α-cristobalite SiO2(101) (4.9 single silanols/nm²), ordered monolayer of the aminosilane C16H34F3NSi (O-H* + R-SiMe2(NMe2) → O-SiMe2R* + HNMe2, R = 12,12,12-trifluorododecyl), coverage 2.45 molecules nm⁻², 2 per surface cell by rev-vdW-DF2 (remark: this kind of calculation missed its lab check; such tilts were far too large) → mean tilt angle θ of the tails relative to the surface normal 61.5 degrees
InGaZnO4 in the amorphous state, O atom (bonded to 1 In, 1 Ga and 1 Zn at 1.81 to 2.13 Å), pristine structure from quench run 4 by DFT-r2SCAN (remark: such values missed their lab check; a learned potential made the glass) → electric quadrupole coupling constant C_Q of the O-17 nucleus 4.00 MHz, quadrupolar asymmetry parameter ηQ 0.31
m-hafnium(IV) oxide, complex formed by interstitial F and interstitial H, total magnetic moment 0 μB for q = 0 and 1 μB for q = -1 by DD-r²SCAN (remark: one charge is never the lowest (negative U); from an extrapolated curve; such barriers missed their lab check, and real ones can be far lower) → classical barrier for electron capture at charge state 0 (configuration-coordinate diagram) 0.07 eV, Eb (Marcus), electron capture, q = 0 0.07 eV
bare Mo(110), reaction MoOF4 → MoOF3* + F* at a full inhibitor layer of aniline (bound by aniline → C6H6N* + ½ H2; 2.6 per nm²), 1.54 nm² cell by rev-vdW-DF2//r²SCAN+rVV10 (remark: not checked against measurements; the inhibitors move aside, over an unknown barrier) → ΔEr for forming the adsorbed products from the non-interacting reactants -1.08 eV